Calculations on HfNiY<sub>3</sub>N<sub>5</sub> in P-1 with r2SCAN meta-GGA yield an atomic volume of 13 Å3/atom.

With r2SCAN+rVV10, we obtain for RbCl in Pm-3m a shear modulus of 14 GPa and a modulus of elasticity of 36 GPa. Experimentally, RbCl (NaCl structure, Fm-3m) has a Young's modulus of 19.73 GPa (polycrystal, 298 K, Voigt-Reuss-Hill average of single-crystal constants, from single-crystal elastic constants). Experimentally, RbCl (cubic, Fm-3m) has a shear modulus of 7.5 GPa (293 K, polycrystalline average calculated from single-crystal elastic data).

With r2SCAN meta-GGA, we obtain for Rh<sub>3</sub>TaGe<sub>3</sub> in Pnma a theoretical density of 10.91 g/cm3, a decomposition energy ΔE<sub>d</sub> (compound minus competing phases) of 68 meV atom⁻¹, a cohesive energy E<sub>c</sub> of 5.65 eV per atom and a N(E<sub>F</sub>) of 0.35 per eV per atom.

With DD-RSH-CAM with spin-orbit coupling, we obtain for BaSrYTaO6 in R3 a calculated energy band gap of 6.5 eV.

With DFT (PBEsol), we obtain for NiPd2Au in P4/mmm an atomic volume of 14 Å3/atom.

Calculations on GdZrO4 in C2/m with PET-OMat, harmonic, on a structure that the potential relaxed and DFT didn't yield a lowest Γ-point optical phonon frequency from a machine-learned potential (negative if imaginary) of 82 cm-1, a highest zone-centre mode wavenumber from an ML force field neglecting LO/TO splitting of 904 cm-1, a lowest cell-doubling zone-boundary phonon frequency (MLIP, imaginary modes shown as negative) of 62 cm-1, a largest imaginary phonon frequency from a machine-learning potential (given as negative, 0 if none) of 0 cm-1, an upper limit of the phonon spectrum predicted by an ML potential of 904 cm-1 and a ⟨ω<sub>ph</sub>⟩ (ML potential) of 331 cm-1.

Calculations on the BiAu<sub>2</sub>Ba<sub>2</sub>Cs (01-12) surface in P-3m1 with r2SCAN+rVV10 yield a surface energy σ of 0.4 J m⁻².

Calculations on In<sub>3</sub>Ir<sub>12</sub>TaB<sub>2</sub> in R3m with r2SCAN meta-GGA yield an atomic volume of 14 Å3/atom.

Calculations on Fe<sub>8</sub>Nb<sub>3</sub>Y in P3m1 with r2SCAN meta-GGA yield a ΔE<sub>f</sub> of 0.0 eV per atom.

With r2SCAN+rVV10, we obtain for Cs<sub>10</sub>MnGa<sub>9</sub>O<sub>24</sub>H<sub>4</sub> in P1 a ΔE<sub>f</sub> of -1.9 eV per atom.

Calculations on Ru<sub>2</sub>Ge in Pnma with the learned potential PET-MAD, at its own relaxed structure and not DFT's yield a volume V after geometry optimisation with a machine-learned force field of 13.76 Å3/atom, a MLIP formation energy (MLIP-relaxed structures) of -0.076 eV per atom and a formation energy with respect to competing phases, with relaxations and energies from the same ML interatomic potential of 104 meV atom⁻¹.

With diffusion Monte Carlo on cohesion (with LDA's fixed nodes), we obtain for Li<sub>3</sub>C<sub>2</sub>I in R3m a DMC atomization energy per atom of 3.99 eV per atom.